Simulation summary

## ZnSnAs2 (P-4m2), In substituting for Zn, 1 in 8
PET-OMAD-S (machine-learned potential) results
substitution energy E_sub: 0.16 eV

## SnGe2C3 (Cc, monoclinic), P incorporated on the C sublattice (site 2 of 3), 1 in 18
DFT-r2SCAN results
remark: doubtful
substitution energy E_sub: 1.52 eV

## zirconium tungsten nitride (ZrWN2) (P3, trigonal), Ti incorporated on the Zr sublattice (3-fold site), 1 in 9
DFT-PBE results
remark: doubtful: it includes the strain energy of another functional's geometry
substitution energy E_sub: 0.03 eV

## diamond-cubic germanium, substitutional Si impurity, 1 in 54
SevenNet-0 (machine-learned potential) results
substitution energy E_sub: -0.07 eV

## tantalum tungsten molybdenum phosphide (TaWMo3P5) (P3m1, trigonal), C incorporated on the P sublattice (site 4 of 5), 1 in 20
PET-OMat-S (machine-learned potential) results
substitution energy E_sub: 2.16 eV

## SnSiO4 (Cmmm), Ga substituting for Sn, under +2% of biaxial strain in the (001) plane ({001} on the underlying tetragonal axes), 1 in 4
MACE-MPA-0 (machine-learned potential) results
substitution energy E_sub: -0.18 eV

## ordered In0.75Ga0.25Se0.75S0.25 (P3m1, trigonal), Si incorporated on the Ga sublattice, 1 in 4
SevenNet-l3i5 (machine-learned potential) results
remark: doubtful: it includes the strain energy of another functional's geometry
substitution energy E_sub: 0.92 eV

## ordered Ta0.5Nb0.5C (P-6m2, hexagonal), vanadium incorporated on the Ta sublattice (site 1 of 2), 1 in 9
MACE-MPA-0 (machine-learned potential) results
substitution energy E_sub: 0.61 eV

## TiTaSi4 (F222), V substituting for Ti, 1 in 6
DFT-PBE results
substitution energy E_sub: 0.66 eV

## BaCu2As2 (I4/mmm), Ag substituting for Cu, 1 in 10
DFT (LDA) results
remark: doubtful: it includes the strain energy of another functional's geometry
substitution energy E_sub: 0.27 eV

## vacancy-ordered double perovskite potassium hexabromoplatinate(IV) (Fm-3m, cubic), Te incorporated on the Br sublattice, 1 in 24
MACE-MPA-0 (machine-learned potential) results
substitution energy E_sub: 1.74 eV

## cadmium aluminum telluride (CdAl2Te4) (I4_1/amd, tetragonal), Ga incorporated on the Cd sublattice, 1 in 4
DFT-PBE results
substitution energy E_sub: 0.59 eV

## zinc telluride (ZnTe) (F-43m, cubic), Cl incorporated on the Te sublattice, 1 in 16
DFT-PBEsol results
remark: doubtful: it includes the strain energy of another functional's geometry
substitution energy E_sub: 0.69 eV

## ordered WS0.25Se1.75 (Pm, monoclinic), P incorporated on the Se sublattice (site 2 of 7), 1 in 14
r2SCAN+D3(BJ) results
substitution energy E_sub: 1.29 eV

## Fe-Pt-Ni compound FePtNi6 (P4/mmm, tetragonal), Ir incorporated on the Pt sublattice, 1 in 4
PET-OMat-S (machine-learned potential) results
substitution energy E_sub: 0.45 eV

## Nb-Mo-Al compound NbMoAl6 (P4/mmm, tetragonal), Sn incorporated on the Al sublattice (next to 8 Al and 4 Mo), 1 in 24
SevenNet-l3i5 (machine-learned potential) results
substitution energy E_sub: 0.80 eV